Calculated properties

Ba2CuZn [Amm2], (110) surface, 9.8 Å film by LDA → density of states within about 0.2 eV of the Fermi energy 0.760 states/eV per atom
Ag3Al [R-3m], (11-20) surface, 7.2 Å film by SG4 → density of states within about 0.2 eV of the Fermi energy 0.270 states/eV per atom